First-principles data

| formula | space group | method | remark | total energy with respect to the P-31m-ordered phase [meV atom⁻¹] |
|---|---|---|---|---|
| CoNiCl6 | R3m | r2SCAN+rVV10 | doubtful: it includes the strain energy of another functional's geometry | 1.149 |